The (5 9 7) facet of NiSi2 (nickel disilicide) (structure: fluorite (C1), reconstruction: none, vicinal to: (111), terrace termination: full Si-Ni-Si layer, edge termination: third lowest in PBEsol energy at mid-range μ, least coordinated atom: Ni (CN 4), Si deficiency relative to bulk and terraces: 1 per period) was studied in r2SCAN+rVV10 on rescaled PBEsol geometries (remark: not checked against measurements), where its E_surf (chemical potentials midway between the pure elements' limits) equals 1.6 J m-2.

Within LDA on r2SCAN+rVV10 geometries, an unsupported (111) nanosheet comprising 5 cationic layers of orthorhombic Pbcn-HfO2 (indexing cell 4.9 Å × 5.7 Å × 5.2 Å, HF uptake of 1 per 48 Å² per side) (remark: not checked against measurements; it may have no barrier to the lower form; only metastable) is found to have an E_surf (mean of both faces, relative to the crystal and free HF at 0 K) of 0.7 J m-2 and an energy measured from the monoclinic (P21/c) bulk and a reservoir of free HF at 0 K of 381.7 meV per cation.

In the lab, Co (Fm-3m) shows a mean surface energy of 2.282 J/m² (high temperature, near melting point). Within RPBE on rescaled PBEsol geometries, the (5 5 7) facet of Co (cobalt) [Fm-3m] (unreconstructed (111) vicinal) (remark: not checked against measurements) is found to have an E_surf of 2.0 J m-2.

Within r2SCAN on r2SCAN+rVV10 geometries, a free-standing (100) film of 6 cation layers cut from non-polar orthorhombic (Pbcn) Hf0.5Zr0.5O2 (indexed on a 4.9 × 5.7 × 5.2 Å cell, Hf and Zr in alternate planes, at -3% biaxial strain, bare) (remark: not checked against measurements; it may have no barrier to the lower form; only metastable) is found to have an E_surf (mean of both faces, relative to the equally strained crystal) of 2.1 J m-2, an E − E_bulk(monoclinic P21/c, unstrained) of 751.5 meV per cation and an absolute electrostatic potential energy difference between the vacuum regions on either side of the slab of 0.27 eV.

Within HSE06 on r2SCAN+rVV10 geometries, a free-standing (100) film of 6 cation layers cut from cubic (fluorite, Fm-3m) CeO2 (in-plane lattice relaxed, with areas as cut, bare) (remark: not checked against measurements) is found to have an E_surf (mean of both faces) of 1.3 J m-2, a ΔE relative to bulk Fm-3m fluorite of 411.7 meV per cation and an absolute electrostatic potential energy difference between the vacuum regions on either side of the slab of 0.00 eV.

Within PBEsol on r2SCAN+rVV10 geometries, an unsupported 2-cation-layer ZrO2 (001) slab cleaved from the tetragonal P42/nmc phase (indexing cell 3.6 Å × 3.6 Å × 5.2 Å, H2O uptake of 2 per 26 Å² per side) (remark: the same calculation in r2SCAN+rVV10 missed its lab check; it may have no barrier to the lower form; only metastable) is found to have an E_surf (mean of both faces, relative to the crystal and free H2O at 0 K) of -0.1 J m-2 and an average adsorption energy E_ads per H2O molecule, referenced to the clean slab (negative if favourable) of -1.102 eV.

Within LDA on r2SCAN+rVV10 geometries, an unsupported (010) thin film of β-phase (C2/m) Ga2O3 with a thickness of 10 cation layers (12.2 × 3.0 × 5.8 Å cell setting, surface peroxide formed by adding 3 O per face per 69 Å² cell) (remark: not checked against measurements) is found to have an E_surf (mean of both faces, relative to the crystal and free O2 at 0 K) of 1.7 J m-2, an excess energy over bulk β (C2/m) and free O2 at 0 K of 365.8 meV per cation, a surface peroxide formation energy E_f per extra O atom (bare slab reference, O2 reservoir, negative if favorable) of 0.111 eV and an absolute electrostatic potential energy difference between the vacuum regions on either side of the slab of 0.00 eV.